## ZrIn₂Al (I4/mmm, No. 139), (100) surface plane, 10.3 Å film
HISS results
remark: doubtful: it includes the strain energy of another functional's geometry
surface formation energy: 1.50 J/m2

## Sr₂CN₂F₂ (P3̄m1, No. 164), (112̄0) surface plane, 8.0 Å film
DFT (PBEsol) results
surface formation energy: 0.56 J/m2